According to WC, AgCuCoSn [F-43m] (at 5 gigapascals) (remark: doubtful) has a total magnetic moment per atom of 0.1 μB per atom.